HSE06 run on triclinic SiAsS (No. 2) finished: calculated energy band gap = 1.94 eV
r2SCAN+rVV10 run on monoclinic Mg2SnPBr3 (No. 11) finished: D_calc = 3.78 g/cm³, energy above the convex hull of competing phases = 95 meV atom⁻¹, cohesive energy (E_coh) = 3.28 eV/atom
r2SCAN run on orthorhombic Rb5ZnGeBr3 (No. 63) finished: magnetic moment = 0.00 Bohr magnetons per atom
r2SCAN run on orthorhombic BaMg2Te3 (No. 31) finished: calculated direct gap Eg^dir = 1.59 eV
r2SCAN+rVV10 run on MnSnS2 (Pmn21) finished: max. atomic moment = 4.10 Bohr magnetons, spontaneous magnetization = 0.00 T, E(lowest non-FM order) − E(FM) = -126 meV per magnetic atom
HSE06 run on orthorhombic Li5CaF7 (No. 63) finished: calculated energy band gap = 10.09 eV
r2SCAN+rVV10 run on monoclinic Ba3IrO5 (No. 15) (remark: the magnetic order is undecided) finished: magnetic moment = 0.04 Bohr magnetons per atom
r2SCAN+rVV10 run on orthorhombic InAlBi2 (No. 33) finished: D_calc = 6.70 g/cm³, energy above the convex hull of competing phases = 24 meV atom⁻¹, cohesive energy (E_coh) = 2.87 eV/atom, DOS at EF = 0.00 per eV per atom
r2SCAN run on tetragonal GaGeRuO6 (No. 102) finished: magnetic moment = 0.00 Bohr magnetons per atom
r2SCAN+rVV10 run on triclinic YAgTa2Te6 (No. 2) finished: max. atomic moment = 0.23 Bohr magnetons, spontaneous magnetization = 0.00 T, magnitude of the spin polarisation P at the Fermi energy = 0.00 %
r2SCAN run on rhombohedral Pt3Hg2Se2 (No. 166) finished: calculated energy band gap = 0.00 eV
r2SCAN run on Hf2Co2Al (P4/mbm) finished: shear modulus G = 64 GPa, E-modulus = 166 GPa
r2SCAN+rVV10 run on HfOsIrGa (F-43m) finished: bulk elastic modulus = 251 GPa
r2SCAN run on trigonal ScGa3N4 (No. 156) finished: D_calc = 5.31 g/cm³, energy above the convex hull of competing phases = 131 meV atom⁻¹, cohesive energy (E_coh) = 4.87 eV/atom
r2SCAN+rVV10 run on monoclinic Hf3Te5 (No. 12) finished: volume = 33.9 Å³ per atom
r2SCAN run on chalcopyrite BeCN2 finished: E_form = -0.47 eV/atom
r2SCAN+U run on Sr2AlGeRu2O10 (Pc) finished: bulk elastic modulus = 124 GPa
HSE06 run on orthorhombic Cs3SI (No. 63) finished: calculated energy band gap = 2.29 eV
r2SCAN+rVV10 run on trigonal Zn2In2Se5 (No. 156) finished: magnetic moment = 0.00 Bohr magnetons per atom
r2SCAN run on cubic Li3PO4 (No. 218) finished: bulk elastic modulus = 76 GPa
r2SCAN run on hexagonal Ag2HfO3 (No. 185), nonmagnetic calculation finished: E_form = -1.94 eV/atom
r2SCAN+rVV10 run on monoclinic La2VTe4 (No. 12) finished: volume = 30.3 Å³ per atom
r2SCAN run on monoclinic MoMn4C2(21-1) surface (No. 4) finished: surface energy per unit area = 2.20 J m-2
r2SCAN run on NaLiCdGe (Pnma) finished: magnetic moment = 0.00 Bohr magnetons per atom